DFT results

LAK on r²SCAN geometries run on a-InGaZnO₄ at a low density of 5.53 g/cm³, O atom (bonded to 2 In and 2 Zn at 1.91 to 2.25 Å), defect-free, quenched sample 1 (remark: such values missed their lab check; a learned potential made the glass; the sign means little, as η is near 1) finished: quadrupole coupling C_Q of ¹⁷O = -1.77 MHz